Computed values

DFT (r2SCAN) predicts that MnInAlS4 [I-4] has a theoretical band gap of 2.56 eV.

DFT (r2SCAN) predicts that Rh5Y2B2 [Pbam] has a mean atomic volume of 15.2 Å3/atom.

r2SCAN+U fit to orders, Monte Carlo predicts that schafarzikite-type CoAs2O4 (transition: Néel) has a Néel point from a spin-model fit to magnetic orders of 46 K.

DFT (r2SCAN) gives MgSiF6 [R-3] an ε∞ (r2SCAN) of 1.88.

DFT (r2SCAN) gives Zr2Cs3F11 [I4/mmm] a formation energy of -3.72 eV/atom.

r2SCAN+U predicts that TiCoAc2O6 [Fm-3m] has a net magnetic moment μ of 0.00 μB/atom.

DFT (r2SCAN) predicts that SrAg2SnSe4 [I222] has an ε∞ (r2SCAN) of 7.45.

DFT (r2SCAN) gives CdMg3S4 [P-43m] an ε∞ (r2SCAN) of 4.14.

DFT (r2SCAN) gives Ga2Ir3Fe3 [P-4m2] a maximum magnetic moment on an individual atom of 3.18 μB, a magnetization of 1.07 T, a spin polarization ratio at the Fermi energy (absolute value) of 50 % and an energy gain of the FM state over the most stable alternative spin configuration of 82 meV per magnetic atom.

DFT (r2SCAN) gives PtZnO2 [P4_2/mmc] a formation energy of -0.98 eV/atom.

DFT (r2SCAN) predicts that Co3Se2S [Pmmn] has a formation energy of -0.26 eV/atom.

r2SCAN+U predicts that FeCsO [I4/mmm] has a mean atomic volume of 26.6 Å3/atom.

r2SCAN+U gives VMnF8 [C2/m] (remark: the magnetic order is undecided) a net magnetic moment μ of 0.40 μB/atom.

DFT (r2SCAN) predicts that Mn3Co2O8 [R-3m] has a density of 5.14 g cm⁻³, a ΔE vs. competing phases of 71 meV/atom and a cohesive energy (E_coh) of 4.95 eV/atom. In the lab, Mn3Co2O8 (orthorhombic, Pmn21) shows a density of 5.13 g/cm³.

DFT (PBE) predicts that half-Heusler IrZrAs has a mean atomic volume of 19.4 Å3/atom.

DFT (r2SCAN) gives CuAsO4 [P42/m] a theoretical band gap of 1.46 eV.